- Sc2ZnVO6 in P1, neutral O vacancy (site 5 of 6), 30-atom cell: HISS theoretical energy gap between occupied and unoccupied states 2.833 eV, total spin magnetic moment of the cell 5 μB, highest spin moment of any atom 1.610 μB
- SrSnS3 in Cmcm, #63, Sr_{i}[0], 30-atom supercell: DFT-PBEsol theoretical energy gap between occupied and unoccupied states 0.000 eV
- CaAuP in P63/mmc, #194, As_{P}, 1 out of 8: DFT-HSE06 theoretical energy gap between occupied and unoccupied states 0.054 eV
- Ge4Si3 in I-4m2, #119, V_{Si}[0] (site 3 of 3), 28-atom supercell: DFT (LDA) theoretical energy gap between occupied and unoccupied states 0.000 eV
- HgIn4As4Se in R3m, #160, Pb_{In} (site 2 of 4), 25% Pb-doped: r²SCAN+SOC theoretical energy gap between occupied and unoccupied states 0.000 eV
- SrRuTeO6 in P312, #149: DFT-PBEsol theoretical energy gap between occupied and unoccupied states 0.044 eV
- Cu3Au-type Pd3Sn, Pt_{Pd}, 1 out of 24: DFT-HSE06 theoretical energy gap between occupied and unoccupied states 0.000 eV
- B20 iron monosilicide, Zn_{Si}, 1 out of 16: r²SCAN+rVV10 (remark: doubtful: the moment doesn't fit the electron count, so bands are partly filled on this k-mesh) theoretical energy gap between occupied and unoccupied states 0.000 eV
- Cd5Hg3Te8 in Cm, Ga substituting for Hg (site 3 of 3), 1 in 9: DFT-PBEsol theoretical energy gap between occupied and unoccupied states 0.000 eV
- Si6CGe5 in P1, #1, V_{Ge}[0] (site 3 of 3), 36-atom supercell: DFT-HSE06 theoretical energy gap between occupied and unoccupied states 0.028 eV
- In5GaAs6 in P3m1, #156: DFT (LDA) theoretical energy gap between occupied and unoccupied states 0.000 eV
- Ga7P5Sb2 in Cm, #8: DFT (LDA) theoretical energy gap between occupied and unoccupied states 0.000 eV
- YSeF (yttrium selenide fluoride) in P63/mmc, #194, As_{Se}, 1 out of 8: DSH theoretical energy gap between occupied and unoccupied states 0.000 eV
- inverse Heusler Mn2CoAl in F-43m, Hf substituting for Al, 1 in 8: DFT-HSE06 (remark: doubtful: the moment doesn't fit the electron count, so bands are partly filled on this k-mesh) theoretical energy gap between occupied and unoccupied states 0.000 eV, total spin magnetic moment of the cell 16.75 μB, highest spin moment of any atom 3.785 μB
- CsB3H3 in Fm-3m, #225, V_{B}[0], 28-atom supercell: DD-r²SCANH theoretical energy gap between occupied and unoccupied states 3.263 eV, total spin magnetic moment of the cell 1 μB, highest spin moment of any atom 0.135 μB
- Cd2Hg2SSe3 in P3m1, #156, Cl_{S}, 1 out of 4: DFT-PBEsol theoretical energy gap between occupied and unoccupied states 0.000 eV